Li3VS4 (I-42m, #121) | r2SCAN | first-step gravimetric O2 capacity 32.0 %
Au2InGaSe4 (I222, #23) | r2SCAN+rVV10 | ρ 7.37 g/cm3 | decomposition energy ΔEd (compound minus competing phases) 11 meV atom⁻¹ | E_coh 3.46 eV per atom